1. Ag4TiSiTe6 (space group Cm): HSE excess enthalpy over a mechanical mixture of Cmc21 Ag2TiTe3 and Cmc21 Ag2SiTe3 -1.899 meV atom⁻¹